* wurtzite magnesium selenide (P63mc): r²SCAN+rVV10 energy of the self-trapped hole level above the valence band maximum 0.73 eV, self-trapping energy E_ST of a hole 0.023 eV